GGA-PBEsol gives La₂Cu₃Ga (No. 69) a density of states within about 0.4 eV of the Fermi energy of 0.817 states/eV per atom.
r2SCAN+D3(BJ) gives a C_As center in In₃AlN₃As (No. 6) (1-in-4 replacement) a density of states within about 0.4 eV of the Fermi energy of 0.070 states/eV per atom.
DFT-LDA gives Hf₅IrNi₂ (No. 69) a density of states within about 0.4 eV of the Fermi energy of 1.007 states/eV per atom.
optB88-vdW predicts that Ba₂Pt₃PdGa₄ (No. 21) has a density of states within about 0.4 eV of the Fermi energy of 0.530 states/eV per atom.
HSE12s predicts that a Co_Pd center (site 4 of 5) in NbFePd₁₄ (No. 123) (1-in-28 replacement) has a density of states within about 0.4 eV of the Fermi energy of 0.454 states/eV per atom, a DOS spin polarization near EF of -23.62 %, a total magnetic moment per cell of 13.35 Bohr magnetons and a maximum local spin moment of 3.998 Bohr magnetons.
r2SCAN meta-GGA gives Mn₃CdGe₂ (No. 191) a density of states within about 0.4 eV of the Fermi energy of 0.485 states/eV per atom, a DOS spin polarization near EF of -30.37 %, a Hill shear modulus of 43.56 GPa, a modulus of elasticity (Hill average) of 108.8 GPa, a C11 of 110.5 GPa and a C12 of 44.42 GPa.
GGA-PBEsol gives CaZn₂Al₂ (No. 139) (remark: doubtful: it relaxed to a cell whose proportions differ from the given one's by over 8%) a density of states within about 0.4 eV of the Fermi energy of 0.341 states/eV per atom, a Hill shear modulus of 41.62 GPa, a modulus of elasticity (Hill average) of 103.8 GPa, a νH of 0.248, a speed of sound (longitudinal, polycrystalline) of 5.573 km/s and a transverse sound velocity vt of the polycrystalline aggregate of 3.228 km/s.
DFT-LDA gives I substituting for S (site 3 of 5) in Hf3S5Te (P3m1) (1 in 20) a density of states within about 0.4 eV of the Fermi energy of 0.278 states/eV per atom.
HSE06 hybrid DFT gives Nb2IrRh (P4/mmm) a density of states within about 0.4 eV of the Fermi energy of 0.671 states/eV per atom.
BEEF-vdW predicts that W₃Al (No. 223) has a density of states within about 0.4 eV of the Fermi energy of 0.396 states/eV per atom.
HSE06 hybrid DFT gives Pd₈AuSn₂ (No. 71) a density of states within about 0.4 eV of the Fermi energy of 0.279 states/eV per atom.
vdW-DF2 gives a neutral Zr vacancy in HfZrN2 (Pmmn) (32-atom cell) a density of states within about 0.4 eV of the Fermi energy of 0.278 states/eV per atom.
HSE06 hybrid DFT predicts that a neutral v_Cu center (next to 10 Cu and 2 Si) in Cu₅Si (No. 189) (36-atom simulation cell) has a density of states within about 0.4 eV of the Fermi energy of 0.260 states/eV per atom.
HSE06 hybrid DFT gives C substituting for N (next to 3 Nb and 3 Zr) in Zr2TaNb3N6 (Pm) (1 in 12) a density of states within about 0.4 eV of the Fermi energy of 0.269 states/eV per atom.
r2SCAN-L predicts that Hf5TaC2 (P3m1) has a density of states within about 0.4 eV of the Fermi energy of 0.746 states/eV per atom.
HSEsol predicts that Nb₁₂Al₁₃Co (No. 10) (two widely spaced dopants) has a density of states within about 0.4 eV of the Fermi energy of 0.410 states/eV per atom.